Ca1 F9 K3 Mg2 (P-3m1) by r2SCAN → hole effective mass in the ab plane 4.4 mₑ, hole effective mass along [001] 5.0 mₑ
Bi1 Ca1 O6 Pu1 (P-31c) by r2SCAN → E<sub>f</sub> -2.27 eV/atom